{"formula": "rock-salt zirconium nitride", "case": "-2.4% uniaxial strain along [110]", "experiment": "unstrained ZrN (Fm-3m): density = 7.32 g/cm³ (theoretical density)", "xc": "DFT (PBEsol)", "ρ_calc [g/cm3]": 7.483, "mean nearest-neighbour distance [angstrom]": 2.263, "shortest N nearest-neighbour distance [angstrom]": 2.263, "longest N–X distance (X = first-shell neighbor) [angstrom]": 2.281, "mean transverse normal strain [%]": 0.719}